Calculated properties

r2SCAN run on Nb8Ir (I4/mmm), (110)-oriented surface, 20.5 Å film finished: surface energy = 2.52 J/m2
r²SCAN+rVV10 run on 4H-Ge (P6_3/mmc), sulfur substitutional (S_Ge) (site 1 of 2), 1 in 32 (remark: doubtful) finished: substitution energy = 0.95 eV
PBEsol run on Pt6Cu5As (Immm), (001)-oriented surface, 11.8 Å film finished: work function = 5.24 eV
WC run on MgZrSb (P4/nmm), (100)-oriented surface, 10.8 Å film (remark: doubtful: it includes the strain energy of another functional's geometry) finished: surface energy = 1.28 J/m2
HSE06 run on La4Sn2O (I4/mmm) finished: density of states within about 0.2 eV of the Fermi level = 1.003 states/eV per atom
HSE03 run on CaFeO2Cl (C2/m), (100) surface, 9.4 Å film (remark: not the ground state) finished: magnetic moment = 0.80 μB/atom
PBEsol run on Sn3S2Se4, sheet finished: lattice constant a = 3.751 Å, lattice constant b = 19.43 Å, height between the outermost atoms = 3.265 Å
HSE06 run on Pb4SnSe2Te3 (I4mm), (100)-oriented surface, 4.4 Å film finished: electron affinity = 3.30 eV
r2SCAN run on Ti5Co6Cu (Immm), (001)-oriented surface, 12.1 Å film finished: mean distance to the nearest neighbour = 2.436 Å, distance between the film's outermost nuclei = 10.51 Å, shortest distance between two atoms = 2.308 Å
r2SCAN run on stannite Cu2HgGeS4 (I-42m), oxygen atom occupying a sulfur lattice site (O_S), 1 in 16 finished: lattice constant a = 5.480 Å, lattice constant c = 10.36 Å, mean distance from the doped site to its 4 nearest neighbours = 2.161 Å, change in volume per atom = -2.386 %
HSE06 run on YPdAs (Pnma), (100)-oriented surface, 3.5 Å film finished: calculated smallest direct gap = 0.427 eV
r2SCAN run on Ti2Mo3Si4 (P21/c), (010) surface, 13.2 Å film finished: density of states within about 0.2 eV of the Fermi level = 0.612 states/eV per atom